Calculated properties

crystal; space group; case; theory; net magnetic moment of the vacancy supercell relative to the pristine supercell [μB]
KLaBe4N4; P4/nbm, #125; neutral vacant nitrogen site (VN); r2SCAN; 0.00
Ba2FeTiO6; P4/mmm, #123; neutral vacant oxygen site (VO); r2SCAN+U; 1.94
PbMn2O6; P-31m; neutral O vacancy; r2SCAN+U; 0.00
Pt3Cu2Zn; Immm, #71; neutral vacant zinc site (VZn); r2SCAN; 0.00